Simulation summary

formula & symmetry & system & theory & result \\
\hline
LiZnAsSe$_4$ & I$\bar{4}$, No. 82 & - & HSEsol & net magnetic moment 0.00 μB/atom \\
Bi$_2$PdHfSe$_6$ & P2$_1$, No. 4 & - & r2SCAN+rVV10 & net magnetic moment 0.00 μB/atom \\
Cd(OH)Cl (cadmium hydroxide chloride) & P3m1, No. 156 & - & r2SCAN+rVV10 & net magnetic moment 0.00 μB/atom \\
PtIrBr$_7$ & C2/m, No. 12 & - & r2SCAN+rVV10 & net magnetic moment 0.00 μB/atom \\
Sc$_3$ZrO & Cm, No. 8 & (111)-oriented surface & DFT (r2SCAN) & surface energy 1.52 J/m2 \\
In3WN5 & P21 & - & DFT (r2SCAN) & volume 16.4 Å³/atom \\
Fe4C & P312 & - & DFT (r2SCAN) & formation energy 0.16 eV/atom \\
Fe$_7$CuAl$_{14}$ & P4/mmm, No. 123 & double counting: fixed, bands: r2scan, kelvin: 600 & r2SCAN+DMFT at 600 K with a fixed double counting, paramagnetic & paramagnet's gap by DMFT 0.0 eV; mass enhancement by DMFT 1.16; electronic heat capacity coefficient γ by DMFT, per formula unit 4.3 mJ/(mol K²); paramagnet's largest lasting local moment along one axis by DMFT 0.08 μB; largest instantaneous local moment along one axis by DMFT 1.54 μB \\
NiFeHTeO$_6$ & P2$_1$, No. 4 & - & r2SCAN+U & formation energy -1.34 eV/atom \\
NbVMn$_4$ & F$\bar{4}$3m, No. 216 & no spin & DFT (r2SCAN) & formation energy 0.19 eV/atom \\
LaPd$_7$Si$_2$ & P2$_1$/m, No. 11 & no spin & DFT (r2SCAN) & formation energy -0.65 eV/atom \\
LuFeAl$_2$ & Cmcm, No. 63 & - & DFT (PBEsol) & computed band gap 0.00 eV \\